First-principles data

At the RPBE at r2SCAN's lattice level, the Mg_Si-O_C complex in 4H-silicon carbide (#186) (4H polytype, charge -1, Cs symmetry) shows an average O–Si bond length over 2 bonds to the defect O of 1.777 angstrom.